{"compound": "(001)-oriented silicon with an otherwise bare 2×1 surface and rebonded SB step edges", "system": "reaction H* + H* → H2(g) (recombinative desorption) at the two atoms of the upper terrace's last dimer (Si-H and Si-H), in-plane supercell area 4.73 nm²", "method": "transition-state theory on RPBE//r2SCAN+rVV10", "remark": "r2SCAN+rVV10 missed its lab check on barriers; the steps were kept buckled, though a level form with spins is lower in some methods", "log10 k (k in s⁻¹) at 400 °C": -2.9, "log10 k (k in s⁻¹) at 600 °C": 0.9, "log10 k (k in s⁻¹) at 800 °C": 3.3, "log10 k (k in s⁻¹) at 1000 °C": 4.9}
{"compound": "α-cristobalite SiO2(101) with 4.9 single silanols per nm²", "system": "reaction O-H* + SiH2I2 → O-SiHI2* + H2 (first ligand exchange), 1.63 nm² cell", "method": "transition-state theory on HSE06-D3(BJ)//r2SCAN+rVV10 with a ωB97M-V cluster correction", "remark": "r2SCAN+rVV10 missed its lab check on barriers", "log10 of the first-order rate constant in s⁻¹ for barrier crossing from the adsorbed state at 300 °C": -1.8, "log10 of the first-order rate constant in s⁻¹ for barrier crossing from the adsorbed state at 400 °C": 0.2}
{"compound": "otherwise H-covered Si(110)", "system": "reaction Ge2H6(g) → GeH3* + GeH3* (dissociative adsorption; GeH3 goes to the Si atom and GeH3 to the Ge atom) at two bonded surface atoms (bare Si and bare Ge), 1.25 nm² cell", "method": "transition-state theory on r2SCAN+rVV10", "remark": "this method missed its lab check on barriers", "log₁₀ of the first-order rate constant for reaction from the adsorbed state, in s⁻¹, at 800 °C": 10.2, "log₁₀ of the first-order rate constant for reaction from the adsorbed state, in s⁻¹, at 1000 °C": 10.6}
{"compound": "otherwise uncovered (10-10) surface of AlN", "system": "reaction H* + H* → H2(g) (recombinative desorption) at two top atoms that surface each other across a trough (Al-H and N-H), in-plane supercell area 1.23 nm²", "method": "transition-state theory on RPBE//r2SCAN+rVV10", "remark": "r2SCAN+rVV10 missed its lab check on barriers; the products lie above the transition state", "log10 k (k in s⁻¹) at 1100 °C": 9.1, "log10 k (k in s⁻¹) at 1350 °C": 9.7, "log10 k (k in s⁻¹) at 1600 °C": 10.2}
{"compound": "otherwise H-passivated Si(001)-(2×1) surface with the first atom dimerized with a single Ga atom", "system": "reaction Cl* + H* → HCl(g) (recombinative desorption) at neighbouring atoms of two dimers in one row (Si-Cl and Si-H), hydrogen-free gallium atom, 2.36 nm² lateral cell", "method": "transition-state theory on r2SCAN+rVV10", "remark": "this method missed its lab check on barriers; a lower path may exist; the products lie above the transition state", "log10 k (k in s⁻¹) at 400 °C": -8.0, "log10 k (k in s⁻¹) at 600 °C": -3.0, "log10 k (k in s⁻¹) at 800 °C": 0.2, "log10 k (k in s⁻¹) at 1000 °C": 2.4}